{"compound": "breaking of the Ge-O bond in a cluster model of GeO2, GeCl2(OH)-OGeH3, on reaction with HF in the aqueous phase", "system": "with 3 extra explicit water molecules and 1 M etchant, via an associative route", "method": "ωB97M-V/SMD//B3LYP-D4", "remark": "this method missed its lab check", "electronic energy of the reactant complex relative to the separated reactants [kJ/mol]": -35.0, "electronic energy of the first transition state relative to the separated reactants (Ge-F forms and 2 H transfers) [kJ/mol]": -23.7, "electronic energy of the first intermediate relative to the separated reactants (adduct) [kJ/mol]": -53.0, "electronic energy of the second transition state relative to the separated reactants (H transfer) [kJ/mol]": -39.2, "electronic energy of the second intermediate relative to the separated reactants (adduct) [kJ/mol]": -47.3, "electronic energy of the product complex relative to the separated reactants [kJ/mol]": -49.0}
{"compound": "the reaction HfI2* + H* → HfI* + HI* on Si-terminated HfSi(210) (axes b < c < a)", "method": "optB88-vdW//rev-vdW-DF2", "remark": "this method puts whole depositions too far uphill", "reaction energy (each species adsorbed separately) [eV]": 2.33}